crystal & symmetry & case & expt. & theory & remark & result \\
\hline
layered LiCrO$_{2}$ & R$\bar{3}$m & - & - & r²SCAN+U & - & total magnetic moment per atom 0.0 μB per atom \\
triclinic PdCrSe$_{3}$ & P$\bar{1}$ & - & - & r²SCAN+rVV10 & the magnetic order is undecided & site magnetic moment (max.) 2.83 Bohr magnetons; volume magnetization μ$_{0M}$ 0.00 T; abs((N_↑ − N_↓)/(N_↑ + N_↓)) at E$_{F}$ 0.00 %; energy gain of the FM state over the most stable alternative spin configuration -4 meV per magnetic atom \\
triclinic Ca$_{3}$YW$_{6}$Si$_{8}$ & P1 & - & - & r2SCAN meta-GGA & - & elastic shear modulus 109 GPa; elastic modulus (E) 267 GPa \\
hexagonal Ga$_{3}$O$_{4}$ & P6$_{3}$mc & - & - & r2SCAN meta-GGA & - & cell volume per atom 12 Å3/atom \\
CuNbCO5 & C2/m & - & - & r²SCAN+rVV10 & - & crystallographic density D$_{x}$ 4.00 g/cc; decomposition energy ΔE$_{d}$ (compound minus competing phases) 142 meV atom⁻¹; cohesive energy E$_{c}$ 5.88 eV/atom \\
triclinic Sc$_{2}$MoO$_{5}$ & P$\bar{1}$ & - & - & r2SCAN meta-GGA & - & site magnetic moment (max.) 0.34 Bohr magnetons; volume magnetization μ$_{0M}$ 0.00 T; energy gain of the FM state over the most stable alternative spin configuration -5 meV per magnetic atom \\
triclinic BaCrMoTe$_{4}$ & P1 & - & - & r2SCAN meta-GGA & - & ΔH$_{f}$ -0.8 eV/atom \\
stishovite (SiO2) & P42/mnm & - & - & G0W0@r²SCAN & - & theoretical direct–fundamental quasiparticle gap difference (G₀W₀, electron–hole interaction neglected) 0.00 eV \\
SrCd2Te2O7 & C2 & - & - & AFQMC on cohesion (against r²SCAN) & - & AFQMC correction to E$_{coh}$ -0.04 eV/atom \\
trigonal La$_{5}$GdO$_{8}$ & P3m1 & - & - & r2SCAN meta-GGA & - & total magnetic moment per atom 0.0 μB per atom \\
monoclinic Ca$_{6}$As$_{2}$S$_{3}$ & C2/m & - & - & r²SCAN+rVV10 & - & crystallographic density D$_{x}$ 2.71 g/cc; decomposition energy ΔE$_{d}$ (compound minus competing phases) 114 meV atom⁻¹; cohesive energy E$_{c}$ 4.48 eV/atom \\
monoclinic AuZn$_{2}$Bi & P2$_{1}$/m & NM calculation & - & r²SCAN+rVV10 & - & crystallographic density D$_{x}$ 10.84 g/cc; cohesive energy E$_{c}$ 2.53 eV/atom; density of states at the Fermi energy 0.237 per eV per atom \\
monoclinic Co$_{5}$TeO$_{7}$ & P2$_{1}$ & - & - & r²SCAN+U+rVV10 & - & theoretical smallest direct gap 2.05 eV \\
B3 BeS & - & - & cohesive energy = 824 kJ/mol (heats of formation) & diffusion Monte Carlo on cohesion (with LDA's fixed nodes) & - & cohesive energy E$_{coh}$ from diffusion quantum Monte Carlo 4.42 eV/atom \\
trigonal Li$_{4}$Pt$_{9}$H$_{27}$ & P$\bar{3}$m1 & - & - & r2SCAN meta-GGA & - & ΔH$_{f}$ -0.2 eV/atom \\
rhombohedral Co$_{3}$Cu$_{5}$ & R$\bar{3}$m & - & - & r2SCAN meta-GGA & - & ΔH$_{f}$ 0.1 eV/atom \\
Co2Ti4N3 & P4/mmm & double counting: fixed, bands: r2scan, kelvin: 600 & - & r²SCAN+DMFT at 600 K with a fixed double counting & - & share of the density of states projected onto magnetic ions at the poorer gap edge in dynamical mean-field theory (0 if there is no gap or a wide band sets it) 0.00 % \\
tetragonal Nd$_{2}$O$_{3}$ & I4/mmm & - & Nd2O3 (A-type hexagonal, P-3m1): formation enthalpy = -1810 kJ/mol, or -3.75 eV/atom (298 K) & r2SCAN meta-GGA & - & ΔH$_{f}$ -3.1 eV/atom \\
orthorhombic NiAl$_{3}$SiN$_{5}$ & Pbam & - & - & r2SCAN meta-GGA & - & ΔH$_{f}$ -1.1 eV/atom \\
tetragonal NbMn$_{4}$Al$_{8}$ & I4/mmm & - & - & DFT (PBEsol) & - & B$_{0}$ 155 GPa \\
triclinic HgThMoSe$_{6}$ & P1 & - & - & r²SCAN+rVV10 & - & crystallographic density D$_{x}$ 6.77 g/cc; decomposition energy ΔE$_{d}$ (compound minus competing phases) 63 meV atom⁻¹; cohesive energy E$_{c}$ 4.20 eV/atom \\
monoclinic MnCrOF$_{2}$ & P2/m & - & - & r²SCAN+U & - & total magnetic moment per atom 0.0 μB per atom \\
monoclinic Al$_{2}$IrO$_{6}$ & C2 & - & - & r2SCAN meta-GGA & - & theoretical band gap E$_{g}$ 0.3 eV \\
Rh2Si3Bi & Pm & - & - & r2SCAN meta-GGA & - & cell volume per atom 18 Å3/atom \\